Computed values

a bilayer of SnSSe (S-Sn-Se from the bottom) on GaSe in AbbA CaB stacking, sites lettered from the bottom, anions in capitals, strained to a common lattice / HSE06-D3(BJ) on r2SCAN+rVV10 geometries (remark: not checked against measurements; sensitive to the layer spacing, which this method didn't relax) / energy difference from the AbbA BcA-stacked bilayer 8.37 meV per unit cell